crystal & space group & case & method & remark & result \\
\hline
gaseous YCl3(NCMe) & - & name: (acetonitrile)trichloroyttrium & binary-encounter-Bethe (BEB) theory on Hartree-Fock orbitals with an ωB97M-V threshold & not checked against measurements; Hartree-Fock's electronic state may differ from DFT's & rate coefficient for ionization by electron impact (Maxwell–Boltzmann distribution, k_BT_e = 2 eV) 3.9e-16 m³/s; rate coefficient for ionization by electron impact (Maxwell–Boltzmann distribution, k_BT_e = 3 eV) 3.7e-15 m³/s; rate coefficient for ionization by electron impact (Maxwell–Boltzmann distribution, k_BT_e = 5 eV) 2.6e-14 m³/s; rate coefficient for ionization by electron impact (Maxwell–Boltzmann distribution, k_BT_e = 10 eV) 1.3e-13 m³/s \\
a-InGaZnO₄ at a low density of 4.75 g/cm³ & - & O atom (neighbours Ga at 1.84 Å (which has 4 O), Ga at 1.88 Å (4 O), In at 2.25 Å (4 O)), quenched, defect-free, sample ID 3, 1 eV broadening applied, energy calibrant: measured ZnO peak & r2SCAN with a full core hole & not checked against measurements; a learned potential made the glass & oxygen K-edge photoabsorption cross section at peak 1 of 2 1.26 Mb; cross section at the 2nd of 2 maxima in the O K-edge NEXAFS 0.92 Mb \\
hydroxylated wurtzite ZnO(0001), with 5.6 bridging OH per nm² & - & RuO4 adsorbed, 1.08 nm² cell & HSE06-D3(BJ)//r2SCAN+rVV10 & not checked against measurements; includes a rearrangement of the surface; the polar slab has an unscreened field & molecular adsorption energy (negative if bound) -0.98 eV \\
silanol-terminated SiO₂ (α-cristobalite, (101) face) with 4.9 single ≡Si–OH sites per nm² & - & surface O atom (bonded to H, and to C of the adsorbate; accepting an H bond from O, donating an H bond to O; 0.5 Å above the adsorbate-free surface's top heavy atom) beside reacted CF2 (turned into CHF2O (with OH from the slab, on Si)), coverage = 0.61/nm2 & HSE06 ΔSCF on r2SCAN+rVV10 geometries & its lab check passed, but had no case like this; other products may be lower & O 1s XPS binding energy referred to the vacuum level of the surface before adsorption and calibrated to a single measured peak 539.07 eV; O 1s binding energy shift relative to the substrate peak 1.12 eV \\
AlN & P6₃mc, no. 186 & ordered alloy with Sc on 1 of 6 Al sites, wurtzite, charge-neutral Al₅ScN₆ supercell, space group P31m & PBEsol & - & average cell edge a reduced to the host unit cell 3.189 angstrom; average c-axis length normalized to the host unit cell 4.995 angstrom \\
amorphous Al2O3 with 7.2 F per nm² & - & reaction Al(HCOO)* + 2 F* → Al vacancy + AlF2(HCOO)(g) at a top Al atom (originally bonded to 2 O and 2 F), 1.11 nm² cell & HSE06-D3(BJ)//r2SCAN+rVV10 & not checked against measurements; one patch of a glass that a learned potential made; the surface is metastable, as it has a lower form & etch product desorption energy 3.20 eV \\
amorphous In-Ga-Zn oxide (In:Ga:Zn = 1:3:6) & - & O atom (bonded to 4 Zn; 3.45 Å from the defect) at interstitial H (charge -1; as a hydroxyl; nearest metals Zn at 2.5 Å, Zn at 2.5 Å, Zn at 2.6 Å, Zn at 2.8 Å and Zn at 3.0 Å) & r²SCAN & not checked against measurements; a learned potential made the glass; it may ionize in a larger cell; metals trap two of the electrons, and in HSE06 such forms are almost never as stable as charge +1; without the cell's charged background, about 0.2 eV higher per unit of positive charge; with the core hole its sign may differ & O 1s binding energy shift without final-state effects, relative to the O average in the defect-free film -0.49 eV; initial-state chemical shift of the O 1s XPS binding energy from the same atom's defect-free value -0.24 eV \\
tetragonal rutile SnO₂ & - & N on the O site, charge +2, spin 1/2, about C1 symmetry, nucleus: O with 1 N at 1.40 Å and 3 Sn at 2.20 to 2.44 Å, 1.4 Å from the atom with the most spin & DD-PBE0 on HSE06 geometries & this charge is never the stable one & isotropic hyperfine interaction with the oxygen-17 nucleus -9.91 MHz; ¹⁷O anisotropic hfi parameter (A∥ − a)/2 -20.1 MHz; electric quadrupole interaction constant eQV_zz/h of O-17 -13.0 MHz; site spin magnetisation (Voronoi-cell integration) 0.105 electrons \\